Computed values

Crystal & Case & Theory & Remark & Result \\
\hline
interstitial F in amorphous In-Ga oxide (In:Ga = 1:5) & at a site where it rests at charge -1 as a fluoride ion, with F bonded to Ga at 1.96 Å, In at 2.22 Å, Fermi level at the conduction band minimum, against ½F2 & HISS & a learned potential made the glass; not checked against measurements; one site in one model & formation energy (charge -1) -3.74 eV \\
Ti(CH3)Cl adsorbed on Al-terminated γ-TiAl(110) & - & optB88-vdW//rev-vdW-DF2 & the same calculation in rev-vdW-DF2 missed its lab check & formation energy (against Ti(s), CH4(g), HCl(g) and H2(g)) -1.89 eV \\
atomic B adsorbed on Al/Co-terminated CoAl(110) & - & RPBE//rev-vdW-DF2 & the same calculation in rev-vdW-DF2 missed its lab check & formation energy (against BH3(g) and H2(g)) -0.73 eV \\
N adatom on Ir(111) precovered with 13.6 F atoms per nm² & A = 1.03 nm² & RPBE//rev-vdW-DF2 & the same calculation in rev-vdW-DF2 missed its lab check on clean surfaces & formation energy (against NH3(g) and H2(g)) 2.21 eV; change in adsorption energy from the clean surface (positive if weaker) 1.30 eV \\